Simulation summary

According to r²SCAN ΔSCF, a Ga atom (neighbours O at 1.86, 1.92, 1.93 and 2.15 Å; H at 1.54 Å; nearest metal Ga at 3.04 Å; 1.54 Å from the defect) at interstitial H (charge -1; as H on metal; nearest metals Ga at 1.5 Å, Ga at 2.3 Å, Ga at 2.9 Å, Ga at 3.3 Å and In at 3.4 Å) in non-crystalline In-Ga oxide of metal composition In:Ga = 1:5 (remark: not checked against measurements; a learned potential made the glass; usually not the lowest form at this charge; without the cell's charged background, about 0.2 eV higher per unit of positive charge) has a core-level Ga 2p binding-energy shift (relative to its element's mean in the defect-free film) of -0.45 eV. According to HSE06 ΔSCF on r²SCAN geometries, a Ga atom (neighbours O at 1.85, 1.90, 2.04, 2.30 and 2.32 Å; H at 1.62 Å; nearest metal In at 2.96 Å; 1.62 Å from the defect) at interstitial H (charge -1; as H on metal; nearest metals Ga at 1.6 Å, In at 2.1 Å, Ga at 2.8 Å, Ga at 2.8 Å and Ga at 2.8 Å) in non-crystalline In-Ga oxide of metal composition In:Ga = 1:2 (remark: not checked against measurements; a learned potential made the glass; usually not the lowest form at this charge; without the cell's charged background, about 0.2 eV higher per unit of positive charge) has a core-level Ga 2p binding-energy shift (relative to its element's mean in the defect-free film) of -0.22 eV. According to r²SCAN ΔSCF, a Ga atom (neighbours O at 1.84, 1.88, 1.88 and 1.91 Å; nearest metal In at 3.17 Å) in non-crystalline In-Ga oxide of metal composition In:Ga = 2:1 (defect-free, quenched sample 6) (remark: not checked against measurements; a learned potential made the glass) has a core-level Ga 2p binding-energy shift (relative to its element's mean in the defect-free film) of 0.02 eV. At the LAK ΔSCF on r²SCAN geometries level, the nearest metal to an H on metal at an O vacancy holding one H (charge -1; with two electrons trapped on metals) in amorphous In-Ga-Zn oxide (In:Ga:Zn = 2:3:1) (remark: not checked against measurements; a learned potential made the glass; without the cell's charged background, about 0.2 eV higher per unit of positive charge; most sites may ionize in a larger cell; some sites aren't minima in HSE06; some sites include a lasting rearrangement of the glass; most sites are probably less stable than at charge +1) shows a core-level Ga 2p binding-energy shift (relative to its element's mean in the defect-free film, mean over 21 sites where that is Ga) of -0.18 eV, a core-level Ga 2p binding-energy shift (relative to its element's mean in the defect-free film, lowest of 21 sites where that is Ga) of -0.75 eV, a core-level Ga 2p binding-energy shift (relative to its element's mean in the defect-free film, highest of 21 sites where that is Ga) of 0.28 eV, a core-level Ga 2p binding-energy shift (relative to its element's mean in the defect-free film, mean over the 11 sites where it's bonded to 3 O and 1 H) of 0.01 eV and a core-level Ga 2p binding-energy shift (relative to its element's mean in the defect-free film, mean over the 10 sites where it's bonded to 4 O and 1 H) of -0.39 eV. At the r²SCAN ΔSCF level, a Ga atom (neighbours O at 1.85, 1.87, 2.00 and 2.30 Å; H at 1.58 Å; nearest metal Ga at 3.00 Å; 1.58 Å from the defect) at an O vacancy holding two H (charge 0; as two H on metals; the missing O was bonded to 3 Ga; nearest metals Ga at 1.8 Å, Ga at 1.9 Å, Ga at 2.0 Å, Ga at 2.8 Å and Ga at 3.2 Å) in glassy Ga2O3 (remark: not checked against measurements; a learned potential made the glass) shows a core-level Ga 2p binding-energy shift (relative to its element's mean in the defect-free film) of -0.16 eV.